First-principles data

At the optB88-vdW//rev-vdW-DF2 level, H* on Ir(211) with 5.5 pre-adsorbed H* per nm² (1.09 nm² cell) (remark: the same calculation in rev-vdW-DF2 missed its lab check on clean surfaces) shows a H$_{2}$(g)-referenced formation energy of -0.36 eV and a ΔΔE_ads vs. clean surface (positive = weaker binding) of 0.35 eV.
According to rev-vdW-DF2, CH$_{2}$C(C)NCCHN* on Co/Si-terminated CoSi$_{2}$(110) (remark: this method missed its lab check) has a reaction energy to form it from the gases CH$_{4}$, NH$_{3}$ and H$_{2}$ of 7.53 eV.
According to rev-vdW-DF2, CF3CO adsorbed on Rh(100) (remark: this method missed its lab check) has a formation energy with H$_{2}$O(g), CH$_{4}$(g), HF(g) and H$_{2}$(g) as reference species of 3.15 eV.
According to optB88-vdW//rev-vdW-DF2, CH$_{3}$C(CH$_{2}$)NC(CH$_{2}$)NC(CH$_{3}$)CH$_{3}$ on η2-CuAl(001) with mixed Al/Cu termination (cell axes ordered b < c < a) (remark: the same calculation in rev-vdW-DF2 missed its lab check) has a reaction energy to form it from the gases CH$_{4}$, NH$_{3}$ and H$_{2}$ of 6.23 eV.
According to optB88-vdW//rev-vdW-DF2, Zr(C$_{2}$H$_{4}$)Cl$_{3}$ on aluminum-terminated D0₂₃-structured ZrAl$_{3}$(110) (remark: the same calculation in rev-vdW-DF2 missed its lab check) has a formation energy relative to Zr(s), CH$_{4}$(g), HCl(g) and H$_{2}$(g) of -5.13 eV.
According to RPBE//rev-vdW-DF2, COOH adsorbed on a (10$\bar{1}$5) ruthenium surface already carrying 1.8 ethylcyclopentadienyl ligands per square nanometer (1.69 nm² cell) (remark: the same calculation in rev-vdW-DF2 missed its lab check on clean surfaces) has a reaction energy to form it from the gases H$_{2}$O, CH$_{4}$ and H$_{2}$ of 1.56 eV.
At the HSE06 level, interstitial C near the interface of nitrided SiO2 on 4H-SiC(11-20) (0.1 Å into the amorphous SiO2 from interface 2, bonded to 1 H + 1 N + 1 Si at charge +2, bonded to 1 O + 2 Si at charge -2, Fermi level at the VBM of 4H-SiC, against graphite) (remark: one site in one model; the defect moves or rebonds away from this site; not checked against measurements) shows a formation energy of the +2 charge state of 2.85 eV, a formation energy of the +1 charge state of 3.06 eV and a formation energy of the 0 charge state of 3.29 eV.
According to r²SCAN+rVV10//rev-vdW-DF2, SiHCl$_{2}$ on Ni/Si-terminated NiSi(111) with 6.9 preadsorbed Cl atoms/nm² (1.16 nm² cell) (remark: the same calculation in rev-vdW-DF2 missed its lab check on clean surfaces) has a reaction energy to form it from the gases HCl, SiH$_{4}$ and H$_{2}$ of -1.96 eV and a ΔΔE_ads vs. clean surface (positive = weaker binding) of 0.85 eV.
At the r²SCAN+rVV10//rev-vdW-DF2 level, CH3N adsorbed on Al-terminated NiAl(100) (remark: the same calculation in rev-vdW-DF2 missed its lab check) shows a reaction energy to form it from the gases CH$_{4}$, NH$_{3}$ and H$_{2}$ of 0.19 eV.